r2SCAN+rVV10 with HSE06 band edges predicts that Cr incorporated on the Ge sublattice (Cr(Ge)) in delta-germanium(IV) sulfide [I41/acd, No. 142] has a charge-state transition level (0/1+) referenced to the VBM of 0.58 eV, a donor ionization energy (0/1+) of 2.77 eV, an acceptor ionization energy (1-/0) of 2.04 eV, a charge-state transition level (1-/0) under the CBM of 1.32 eV, a charge-state transition level (2-/1-) referenced to the VBM of 3.32 eV and a charge-state transition level (2-/1-) under the CBM of 0.04 eV.
PBE0 gives C incorporated on the Al sublattice (C(Al)) in α-aluminium oxide a charge-state transition level (2+/3+) referenced to the VBM of 0.63 eV, a charge-state transition level (1+/2+) referenced to the VBM of 0.98 eV, a charge-state transition level (0/1+) referenced to the VBM of 5.13 eV and an acceptor ionization energy (1-/0) of 5.42 eV.
r2SCAN with HSE06 band edges predicts that Na incorporated on the Si sublattice (Na(Si)) in 3C-silicon carbide [F-43m, No. 216] (remark: further charges may be stable) has an acceptor ionization energy (1-/0) of 1.82 eV, a charge-state transition level (1-/0) under the CBM of 0.41 eV, a charge-state transition level (2-/1-) referenced to the VBM of 2.20 eV and a charge-state transition level (2-/1-) under the CBM of 0.03 eV.
PBE0 gives Sc incorporated on the Al sublattice (Sc(Al)) in wurtzite aluminum nitride [P63mc, No. 186] (remark: at or just beyond a band edge in HSE06) an acceptor ionization energy (1-/0) of 6.12 eV and a charge-state transition level (1-/0) under the CBM of 0.21 eV.
HSE06 predicts that a Na vacancy defect (Vac(Na)) in Na3NdSc2Te6 [C2/m, No. 12] (site at 0 0 0, multiplicity 2, Wyckoff letter a) (remark: 4f levels left out) has an acceptor ionization energy (1-/0) of 0.02 eV and a charge-state transition level (1-/0) under the CBM of 1.49 eV.
HSE06 predicts that Dy incorporated on the Ca sublattice (Dy(Ca)) in Ca4P6O19 [P-1, No. 2] (2i site at (0.1, 0.65, 0.33)) (remark: 4f levels left out) has a charge-state transition level (1-/1+) referenced to the VBM of 4.51 eV and a charge-state transition level (1-/1+) under the CBM of 2.93 eV.
HSE06 gives an O vacancy defect (Vac(O)) in α-quartz germanium oxide [P3121, No. 152] (remark: further charges may be stable) a charge-state transition level (0/2+) referenced to the VBM of 2.55 eV and a charge-state transition level (0/2+) under the CBM of 3.04 eV.
HSE06 predicts that As incorporated on the S sublattice (As(S)) in NbS3 (niobium trisulfide) [P21/c, No. 14] (at (0.13, 0.07, 0.92) on a 4e lattice site) has a charge-state transition level (0/1+) referenced to the VBM of 0.41 eV, a donor ionization energy (0/1+) of 0.69 eV, an acceptor ionization energy (1-/0) of 0.93 eV and a charge-state transition level (1-/0) under the CBM of 0.16 eV.